- clean monoclinic HfO2(-111) surface, surface Hf atom (bonded to 6 O, and to Cl of the adsorbate; 1.3 Å below the adsorbate-free surface's top heavy atom; one of 3 alike) beside the adsorbed product of the step TiCl3* → TiCl2* + Cl* (earlier: TiCl4 dissociates at its bond to Cl), areal coverage of 0.76 per square nanometer: HSE06 ΔSCF on r²SCAN+rVV10 geometries (remark: its lab check passed, but had no case like this; the product may have lower forms; less sure for a transition metal in a compound) Hf 4f7/2 relative binding energy (substrate line set to zero) 0.30 eV